Calculated properties

GeSi2 in P21/m, (100) surface, 11.0 Å film, hydrogen-capped | r2SCAN+rVV10 | ionization potential 5.01 eV
monoclinic Ag1 Pd3 Zn1 in C2/m, monoclinic, point defect Au(Ag), 1 in 6 | r²SCAN | density of states within about 0.4 eV of the Fermi level 0.396 states/eV per atom
cubic Au1 Ba2 Cu1 in Fm-3m, cubic | v2-sregTM | density of states within about 0.2 eV of the Fermi level 0.946 states/eV per atom | mean Fermi velocity 4.694 10⁵ m/s
L21 Co2FeAl, point defect Pb(Co), 1 in 16 | r²SCAN (remark: doubtful) | net spin moment of the cell 44.01 μB
monoclinic Pb1 Se4 Sn2 Zn1 in P2/m, monoclinic | PET-OMat-S (machine-learned potential) | volume 26.4 Å³/atom
hexagonal Ge1 Mn2(10-10) surface in P-62m, hexagonal, 11.1 Å film | PBEsol+DMFT | largest lasting moment of a d shell in the paramagnet 3.447 μB | largest instantaneous moment of a d shell 3.608 μB
Au2Zn2Al in Cmc21, (010) surface, 13.7 Å film | HSE | density of states within about 0.2 eV of the Fermi level 0.308 states/eV per atom
tetragonal Ru2 Y3 Zn1(110) surface in P4/mmm, tetragonal, 7.2 Å film | HSE (remark: doubtful: it includes the strain energy of another functional's geometry) | surface energy 1.51 J/m2